Calculated properties

the reaction CH3CH2C(O)CHCHCHCH* → CH3CHC(O)CHCHCHCH* + H* on Rh(111) | r2SCAN+rVV10//rev-vdW-DF2 (remark: the same calculation in rev-vdW-DF2 missed its lab check; the slab's lower magnetic state isn't used) | activation energy (E_a) relative to the adsorbed reactant state: 0.28 eV
clean W(110) surface, reaction Ru(PhEt)(Et-chd) → C16H21Ru* + H* (by C-H scission; Ru(PhEt)(Et-chd) = (1-ethyl-1,4-cyclohexadiene)(ethylbenzene)ruthenium), 1.13 nm² supercell | r2SCAN+rVV10 (remark: not checked against measurements) | E(adsorbed products) − E(separated reactants): -6.16 eV